Formula  Symmetry  Case  Method  Remark  Result  observed
Ga2AlAs2Sb  P3m1  -  LDA  -  volume 24.1 Å³ per atom  -
tetragonal TiNbRu2  P4/mmm, No. 123  uniaxial [110] strain of -1.5%  GGA-PBEsol  -  density of states within about 0.2 eV of the Fermi level 0.771 states/eV per atom; mean Fermi velocity 3.613 10⁵ m/s; energy relative to the unstrained cell 2.736 meV/atom; uniaxial stress, positive in tension -3.447 GPa  -
orthorhombic Nb2O5 (niobium pentoxide)  Cmmm, No. 65  uniaxially strained by +2% along [001], zero transverse strain  GGA-PBE  doubtful  electron effective mass 0.38 electron masses  Nb2O5 (α): electron mass = 4 m_e (oxygen-deficient, n-type, Seebeck effect)
rhombohedral ordered Sc0.5In0.5N  R-3m, No. 166  -  MACE-MPA-0+D3(BJ) (machine-learned potential)  -  lowest optical phonon at the zone centre (negative if imaginary) 111.1 cm⁻¹  -
SnSe (tin selenide)  -  isolated sheet  LDA  -  calculated band gap 0.70 eV  -
body-centered cubic tantalum  -  -  GGA-PBE  -  density of states within about 0.2 eV of the Fermi level 1.347 states/eV per atom; mean Fermi velocity 5.900 10⁵ m/s; Drude plasma energy (mean over directions) 8.745 eV; resistivity times mean free path, ρλ (mean over directions) 4.279 10⁻¹⁶ Ω m²  plasma energy = 6.2 eV
tetragonal BiVO4 (bismuth vanadate)  P4/nbm, No. 125  uniaxially strained by +2.4% along [100], zero transverse strain  GGA-PBEsol  -  calculated smallest direct gap 1.481 eV  -
tetragonal InLiO  P4/mmm, No. 123  -  PET-MAD-S 1.6 (machine-learned potential)  -  lowest optical phonon at the zone centre (negative if imaginary) 145.9 cm⁻¹  -
trigonal Zn3SeTe2  P3m1, No. 156  -  Stillinger-Weber (force field)  without LO-TO splitting  highest zone-center phonon 309 cm⁻¹  -
orthorhombic ordered Ga0.5Al0.5P  Pmn2_1, No. 31  -  GGA-PBEsol  -  density 3.246 g/cm³; mean distance to the nearest neighbour 2.358 Å; lattice constant a 3.847 Å; lattice constant b 6.664 Å; lattice constant c 6.332 Å; mean distance from the P site to its 4 nearest neighbours 2.362 Å  -
rhombohedral TaWC2  R-3m, No. 166  -4.5% biaxial strain parallel to (10-10)  PET-MAD-S 1.6 (machine-learned potential)  -  energy relative to the unstrained cell 68.78 meV/atom; mean in-plane stress, positive in tension -25.75 GPa  -
trigonal AlSc2N3  P-3m1, No. 164  -  r²SCAN  -  formation energy -1.90 eV per atom  -
CdGa2S4  Fd-3m  -  GGA-PBEsol  -  lowest optical phonon at the zone centre (negative if imaginary) 67.86 cm⁻¹; mean electronic relative permittivity 7.922; long-wavelength refractive index (mean over directions) 2.815; birefringence (extraordinary less ordinary index) 0.000  CdGa2S4 (I-4): electronic permittivity = 6.2 (along c, 300 K), refractive index = 2.3 (single crystal, at 500 nm, in the basal plane)
W2TiVO8  Immm  +2.4% biaxial strain in the (001) plane, other dimensions held  LDA+U  not the ground state  magnetic moment 0.21 μB per atom  -
orthorhombic ZnSiN2  Pna21  -0.5% biaxial strain in the (001) plane  PBEsol+D3  -  energy relative to the unstrained cell 0.773 meV/atom; mean in-plane stress, positive in tension -2.454 GPa  -
cubic Pb2HfTiO6  Fm-3m, No. 225  +0.75% biaxial strain parallel to (001)  GGA-PBEsol  -  energy relative to the unstrained cell 1.448 meV/atom; mean in-plane stress, positive in tension 2.661 GPa  -
monoclinic Sr3FeGe5O14  C2, No. 5  -  r²SCAN  -  magnetic moment 0.18 μB per atom  -
monoclinic TaWMo2Se8  Cm, No. 8  uniaxial [010] strain of +2.25%  r2SCAN+rVV10  -  calculated band gap 0.00 eV  -
trigonal ordered Sn0.25Si0.25Ge0.5  P3m1, No. 156  +2% biaxial strain parallel to (0001)  LDA  -  volume 24.6 Å³ per atom  -
tetragonal CaSrHf2O6  P4/mmm, No. 123  under 5 GPa pressure  mBJ  -  calculated smallest direct gap 5.593 eV  -
orthorhombic BaZrInSi2  Cmmm, No. 65  -  PET-OMat-S (machine-learned potential)  -  formation energy -0.29 eV per atom  -
hexagonal AlBNAs  P-6m2, No. 187  -  LDA  -  lowest optical phonon at the zone centre (negative if imaginary) 47.03 cm⁻¹  -
trigonal GaBAsSb  P3m1, No. 156  -  GGA-PBE  -  density 5.416 g/cm³; mean distance to the nearest neighbour 2.336 Å; lattice constant a 3.895 Å; lattice constant c 19.40 Å; mean distance from the B site to its 4 nearest neighbours 2.309 Å  -
monoclinic CrCoB8  C2/m, No. 12  -  GGA-PBE  -  volume 7.4 Å³ per atom  -